Simulation summary

| compound | space group | system | method | result |
|---|---|---|---|---|
| CdMg3S2Te2 | Pm | -1.5% biaxial strain in the (001) plane | PET-MAD-S 1.6 (machine-learned potential) | energy relative to the unstrained cell 3.204 meV/atom; mean in-plane stress, positive in tension -1.253 GPa |
| SrCa2As2 | P-3m1, trigonal | +2.4% biaxial strain parallel to (0001) | optB88-vdW | energy relative to the unstrained cell 7.293 meV/atom; mean in-plane stress, positive in tension 1.530 GPa |
| γ-CsPbI3 | - | -2.4% uniaxial deformation along [100] | PBEsol | energy relative to the unstrained cell 0.799 meV/atom; uniaxial stress, positive in tension -0.254 GPa |
| Ga4C3 | R-3m, rhombohedral | +1.6% biaxial strain parallel to (0001) | PET-OMat-S (machine-learned potential) | energy relative to the unstrained cell 6.780 meV/atom; mean in-plane stress, positive in tension 5.147 GPa |